First-principles data

With GGA-PBEsol, we obtain for Li₃TaSe₂Te₂ (F4̄3m, cubic) (remark: doubtful) a hole mass (harmonic mean over directions) of 1.280 m_e.
With DFT-LDA, we obtain for wurtzite indium arsenide a bulk modulus of 59 GPa. In experiments on InAs (cubic, F-43m), the bulk modulus is 58 GPa.
Calculations on BaSrHf2O6 (P4/mmm) with GGA-PBE yield a density of 7.787 g/cm³, a mean distance to the nearest neighbour of 2.247 Å, a lattice constant a of 4.166 Å, a lattice constant c of 8.331 Å and a mean distance from the Hf site to its 6 nearest neighbours of 2.083 Å.
With PBE+U, we obtain for LiEu₄B₃N₆ (Im3̄m, cubic) a largest spin moment on one atom of 6.720 μB.
With LDA (VWN), we obtain for VGeSi (I4mm, tetragonal) a density of states within about 0.2 eV of the Fermi level of 0.419 states/eV per atom.
With r²SCAN, we obtain for InGaP2 (Pmn21) (-2.25% biaxial strain in the (001) plane, other dimensions held) a lowest optical phonon at the zone centre (negative if imaginary) of 60.80 cm⁻¹, a mean electronic relative permittivity of 9.347 and a long-wavelength refractive index (mean over directions) of 3.057.
Calculations on TaMoN₂ (P6̄m2, hexagonal) with DFT-LDA yield an energy of formation of -1.1 eV/atom.
Calculations on GeSi₂N₄ (R3m, rhombohedral) (+2.4% (112̄0) biaxial strain) with DFT-LDA yield a strain normal to the (11-20) plane of -0.777 %.
With GGA-PBEsol, we obtain for LaHg₂ (P6/mmm, hexagonal) (remark: doubtful) a lowest optical phonon at the zone centre (negative if imaginary) of 46.87 cm⁻¹.
With GGA-PBEsol, we obtain for FeCl2 (Fm-3m) (remark: not the ground state; doubtful: it includes the strain energy of another functional's geometry) an energy relative to the R-3m structure of 392.8 meV/atom.
With DFT-LDA, we obtain for RuNi (R3̄m, rhombohedral) a density of states within about 0.2 eV of the Fermi level of 1.251 states/eV per atom and a mean Fermi velocity of 3.866 10⁵ m/s.
With r²SCAN+D4, we obtain for Th₂CeO₆ (Immm, orthorhombic) (-0.8% uniaxial deformation along [001]) a volume of 14 Å³/atom.